Calculated properties

[PBEsol] TaNbAl6 (space group C2/m), C2/m order with 83% unlike pairs: ΔHf = -0.38 eV atom⁻¹
[MACE-MPA-0+D3(BJ) (machine-learned potential)] CO2Ti2 (space group I-4m2, No. 119) (remark: doubtful: it relaxed to a cell whose proportions differ from the given one's by over 8%): ΔHf = -1.87 eV atom⁻¹
[SevenNet-0 (machine-learned potential)] W2TaN3 (space group P-6m2): ΔHf = -0.47 eV atom⁻¹
[SCAN] HfSnS4 (space group I212121) (remark: doubtful: it includes the strain energy of another functional's geometry): ΔHf = -0.96 eV atom⁻¹
[PBEsol] CaF2-type chromium dioxide: ΔHf = -1.74 eV atom⁻¹ [lab value: CrO2 (TiO2 type): formation enthalpy -598 kJ/mol]
[PBE] Li6NCl3 (space group I4/m): ΔHf = -1.24 eV atom⁻¹
[r2SCAN+rVV10] GeHfSiZr (space group Pm, No. 6) (remark: doubtful: it includes the strain energy of another functional's geometry): ΔHf = -0.87 eV atom⁻¹
[r²SCAN] Cu2Sc (space group I4/mmm, No. 139): ΔHf = -0.25 eV atom⁻¹
[PET-OMat-S (machine-learned potential)] PtTaTe4 (space group P2/m, No. 10) (remark: doubtful: it includes the strain energy of another functional's geometry): ΔHf = -0.22 eV atom⁻¹
[optB88-vdW] Co2NiRu (space group P4/mmm, No. 123): ΔHf = 0.14 eV atom⁻¹
[PBEsol] AgFe6Sn4 (space group R-3m, No. 166): ΔHf = 0.11 eV atom⁻¹
[rev-vdW-DF2] SSeZn2 (space group Amm2, No. 38): ΔHf = -0.44 eV atom⁻¹
[r²SCAN] O6Pb2PdZn (space group R3, No. 146) (remark: doubtful: it includes the strain energy of another functional's geometry): ΔHf = -1.04 eV atom⁻¹
[PBE] Ba3ZrHf2O9 (space group Cmmm): ΔHf = -3.38 eV atom⁻¹
[PET-OMat-S+D3(BJ) (machine-learned potential)] GeSn2N4 (space group Pm): ΔHf = 0.07 eV atom⁻¹
[AM05] GaN3ScY (space group P3m1, No. 156): ΔHf = -1.43 eV atom⁻¹
[PBE] Mo2P4TaW (space group Pmm2, No. 25): ΔHf = -0.67 eV atom⁻¹
[MACE-MPA-0 (machine-learned potential)] RuCoNi2 (space group R3m): ΔHf = 0.22 eV atom⁻¹
[PET-OMAD-S (machine-learned potential)] Ge3Se2Te (space group Immm): ΔHf = -0.17 eV atom⁻¹
[SevenNet-0 (machine-learned potential)] AlLiO6Sn2 (space group Pmm2, No. 25): ΔHf = -1.79 eV atom⁻¹
[r²SCAN] LiO6OsPb2 (space group Fm-3m, No. 225): ΔHf = -1.34 eV atom⁻¹
[PBE] K3Ta2NbO9 (space group P4/mmm) (remark: doubtful: it includes the strain energy of another functional's geometry): ΔHf = -2.58 eV atom⁻¹
[PW91] NaMgHCl2 (space group P2/m) (remark: doubtful: it includes the strain energy of another functional's geometry): ΔHf = -1.32 eV atom⁻¹
[PBEsol] Pb2ZrSnSe6 (space group Cm): ΔHf = -0.55 eV atom⁻¹